Computed values

Crystal	Space group	Case	Functional	Near-Fermi-level density of states (DOS, window half-width ≈ 0.4 eV) [states/eV per atom]
Sc6As2Te3Se	P-1, no. 2	-	r2SCAN	0.509
AlCu2Ti	P2/m, no. 10	-	SCAN+rVV10	0.784
WNb11	Immm, no. 71	-	GAM	1.340
RhLa6Te2	P31m, no. 157	Hf_La center (14-fold site), sublattice concentration 1/18	r2SCAN	1.007